At the HSE06 level, interstitial H near the interface of pseudomorphic Ge on Si(001) (4.1 Å into the Si from interface 1, bonded to 2 Si at charge +1, bonded to 1 Si at charge -1) (remark: one site in one model; one charge is only metastable; this method missed its lab check) shows a transition level above valence band of Ge (0/-1) of -0.34 eV, a transition level below conduction band of Ge (0/-1) of 0.78 eV, a transition level above valence band of Si (0/-1) of 0.63 eV and a transition level below conduction band of Si (0/-1) of 0.50 eV.
At the TASK level, H_i point defect near the interface of a-ZrO2 on a-Al2O3 (d = 0.3 Å from interface 2 into a-Al2O3, bonding: 1 O (q = +1), 2 Zr (q = -1)) (remark: one site in one model; the same calculation in HSE06 missed its lab check) shows a transition level above valence band of amorphous ZrO2 (+1/-1) of 3.02 eV.
According to r2SCAN+rVV10, a parallel bilayer of H-WTe2 on SnS2 in AbC AbA stacking (sites lettered from the bottom, anions in capitals, strained to a common lattice) (remark: not checked against measurements; rough, as the gap is nearly or fully closed) has a calculated band gap of 0.0 eV.
At the harmonic transition-state theory on RPBE//rev-vdW-DF2 level, the reaction Ru(PhEt)(chd)* → Ru(PhEt)* + chd* on Ru(0001) precovered with 7.5 O per nm² (1.59 nm² cell, PhEt: ethylbenzene, chd: 1,3-cyclohexadiene) (remark: the path may rise further; any barrier to entering the layer is left out; only an estimate, as no saddle converged; may be too fast, as any rise to the separated fragments isn't counted) shows a log10 of the reaction probability per collision from the gas (300 °C, if the layer doesn't block it) of -24.7.
At the rev-vdW-DF2 level, the band of the wag of GeH2 bonded to Ge (mixed with the wag of H bonded to Ge and Si; the higher in wavenumber of 2 such; one mode per cell) at the reacting site after the step Ge2H6(g) → Ge2H5* + H* (at the two atoms of one dimer (bare Si and bare Ge)) on Si(001)-2×1 surface without adsorbates (cell area 2.4 nm²) (remark: the product may have lower forms) shows a harmonic wavenumber of 713 cm-1.
According to r²SCAN, a Ga atom (with a share of the trapped electrons; neighbours O at 1.85, 1.94, 2.00 and 2.08 Å; nearest metal In at 2.89 Å; 1.77 Å from the defect) at an O vacancy (charge 0; the missing O was bonded to 2 In, 1 Ga and 1 Zn; nearest metals In at 1.7 Å, Ga at 1.8 Å, Zn at 2.2 Å, In at 2.4 Å and In at 3.4 Å) in amorphous 3:2:1 indium-gallium-zinc oxide (remark: not checked against measurements; a learned potential made the glass; with the core hole its sign may differ) has an initial-state Ga 1s binding-energy shift (relative to its element's mean in the defect-free film) of 0.39 eV and an initial-state Ga 1s binding-energy shift (relative to the same atom without the defect) of 0.28 eV.
At the ωB97M-V/SMD//B3LYP-D4 with 12 explicit outer waters and a learned potential's vibrations level, the aqueous conversion of [Ag(C2H3N3)2]⁺ (linear, singlet, ligand bound by 2 ring N, protonated at ring N ×2) to [Ag(C2H3N3)2(H2O)]⁺ (T-shaped, singlet, ligand bound by 2 ring N, protonated at ring N ×2) (balanced by liquid water; ligand, in any protonation state: 1,2,4-triazole) (remark: not checked against measurements; unsure by about 10 kJ/mol) shows a standard Gibbs energy change at 25 °C of 5.0 kJ/mol.
According to HSE06, the Be-Mg pair (Be(Ga)–Mg(Ga)) in β-Ga2O3 in #12 (lowest formation energy configuration for each q) (remark: the pair may not be bound; the supercell may bias an open shell's anisotropy; not checked against measurements) has a transition level above the valence band top at a hydrostatic volume change of -1.5% (-1/-2) of 1.620 eV, a transition level above the valence band top at a hydrostatic volume change of +1.5% (-1/-2) of 1.620 eV, a transition level above the valence band top at -2% biaxial strain in the (001) plane (-1/-2) of 1.538 eV, a transition level above the valence band top at +2% biaxial strain in the (001) plane (-1/-2) of 1.633 eV, a transition level above the valence band top at -1% strain under uniaxial stress along [100] (-1/-2) of 1.604 eV and a transition level above the valence band top at +1% strain under uniaxial stress along [100] (-1/-2) of 1.642 eV.